DFT results

ordered Li$_{2}$BeSn$_{0.5}$Ge$_{0.5}$ (space group P-4m2, No. 115) by HSE06 -> atomic volume 13.4 Å³ per atom
ordered Cs$_{0.5}$K$_{0.25}$Rb$_{0.25}$Mg$_{0.5}$Cd$_{0.5}$Sb (space group Fmm2, No. 42) by PBEsol -> atomic volume 33.8 Å³ per atom
MoSe$_{3}$ (space group Cmcm, No. 63) by BEEF-vdW -> atomic volume 26.3 Å³ per atom
BaMoF6 (space group R-3m) by PBEsol -> atomic volume 14.7 Å³ per atom
TiIr2RhAl4 (space group R-3m) by PBEsol (remark: not the ground state) -> atomic volume 13.8 Å³ per atom
Y$_{3}$AuZn$_{2}$Al$_{2}$Ga (space group Amm2, No. 38) by PBEsol -> atomic volume 19.7 Å³ per atom
La$_{5}$Ag$_{4}$Zn (space group P4/mmm, No. 123) by PBEsol -> atomic volume 26.1 Å³ per atom
NaYTl$_{2}$Cl$_{6}$ (space group R-3, No. 148) by HSE06 -> atomic volume 30.3 Å³ per atom